Simulation summary

Zn at an interstitial site (Zn$_\text{i}$) in Ge (at the measured lattice, charge +1, spin 1/2, about Td symmetry, nucleus: Ge with 4 Ge at 2.45 to 2.51 Å and 1 Zn at 2.87 Å, 2.87 Å from the atom with the most spin, mean of 6 alike) was studied in DD-PBE0 on HSE06 geometries (remark: probably depends on the cell's size; the isotropic part lacks core polarization), where its ⁷³Ge Fermi contact hyperfine interaction equals -11.7 MHz and its uniaxial part (A∥ − A$_{iso}$)/2 of the Ge-73 hyperfine tensor equals -0.22 MHz.